Calculated properties

Calculations on atomic boron adsorbed on the (100) surface of Cu [Fm-3m, No. 225] (non-reconstructed (9 -1 1) slab, steps ∥ [011], 11.4 Å terraces, 7.6 Å of step per B atom) with RPBE on rescaled PBEsol geometries (remark: the same calculation in r2SCAN+rVV10 missed its lab check; the binding is too near zero to tell its sign) yield a step-edge binding energy Eb (most favourable terrace site to most favourable step site, positive for attraction to the step) of -0.02 eV, a change in step line energy upon B segregation from the terrace to the step edge of 3 meV/Å, a dilute-limit Boltzmann estimate of log10(best step site occupancy/best terrace site occupancy) at 25 °C of -0.4, a dilute-limit Boltzmann estimate of log10(best step site occupancy/best terrace site occupancy) at 200 °C of -0.3 and a dilute-limit Boltzmann estimate of log10(best step site occupancy/best terrace site occupancy) at 400 °C of -0.2. Calculations on atomic fluorine adsorbed on the (110) surface of W [Im-3m, No. 229] (non-reconstructed (5 4 -1) slab, steps ∥ [1-11], 11.6 Å terraces, 8.2 Å of step per F atom) with r2SCAN+rVV10 on rescaled PBEsol geometries (remark: this method missed its lab check) yield a step-edge binding energy Eb (most favourable terrace site to most favourable step site, positive for attraction to the step) of 0.99 eV, a change in step line energy upon F segregation from the terrace to the step edge of -120 meV/Å, a dilute-limit Boltzmann estimate of log10(best step site occupancy/best terrace site occupancy) at 25 °C of 16.7, a dilute-limit Boltzmann estimate of log10(best step site occupancy/best terrace site occupancy) at 200 °C of 10.5 and a dilute-limit Boltzmann estimate of log10(best step site occupancy/best terrace site occupancy) at 400 °C of 7.4.